Calculations on an O atom (bonded to 1 In and 2 Ga; 3.67 Å from the defect) at an O vacancy holding two H (charge 0; as two H on metals; the missing O was bonded to 2 In and 1 Ga; nearest metals Ga at 1.8 Å, In at 2.3 Å, In at 2.4 Å, Ga at 3.2 Å and Ga at 3.4 Å) in amorphous InGaZnO4 of low density (5.24 g/cm³) with LAK on r²SCAN geometries (remark: such values missed their lab check; a learned potential made the glass) yield a quadrupole coupling C_Q of ¹⁷O of 4.72 MHz.